Calculated properties

TaVH (space group Cm), -2% equibiaxial strain in (001)
functional: DFT-PBEsol
lattice constant a: 4.506 Å
lattice constant b: 3.153 Å
lattice constant c: 4.613 Å
density: 11.80 g/cm³
mean distance to the nearest neighbour: 1.817 Å
shortest distance from H to its first shell of neighbours: 1.764 Å

Co2GaSn (space group P4/mmm), pressurized to 6 GPa
functional: DFT-PBEsol
mean Fermi velocity: 4.363 10⁵ m/s
largest spin moment on one atom: 0.694 μB

NaLiBa2Bi2 (space group P-62m)
functional: DFT-PBE
mean electron mass: 0.07 electron masses

ScPdSb (space group F-43m), at the lattice parameters of ScNiSb
functional: DFT-PBE
computed smallest direct gap: 1.447 eV